{"compound": "zircon (ZrSiO4)", "system": "defect pair of F on the O site and Al on the Si site (FO–AlSi), charge -1, spin 1/2, about Cs symmetry, nucleus: Zr with 7 O at 2.16 to 2.34 Å and 1 F at 2.25 Å, with the most spin", "method": "DD-PBE0 on HSE06 geometries", "remark": "hardly checked against measurements for such a metal; the orbital term is left out, and may be large; the isotropic part lacks core polarization", "⁹¹Zr dipolar hyperfine term T (A∥ = a_iso + 2T) [MHz]": 27.9}
{"compound": "monoclinic ZrO2", "space_group": "P21/c", "system": "defect pair of H at an interstitial site and Cl on the O site (H(i)–Cl(O)), charge -1, spin 1/2, on the O site with 3 Zr at a mean 2.09 Å, about C1 symmetry, nucleus: Zr with 6 O at 2.12 to 2.30 Å and 1 Cl at 2.47 Å, with the most spin", "method": "PBEsol on HSE06 geometries", "remark": "hardly checked against measurements for such a metal; the orbital term is left out, and may be large; the isotropic part lacks core polarization", "⁹¹Zr dipolar hyperfine term T (A∥ = a_iso + 2T) [MHz]": 9.07}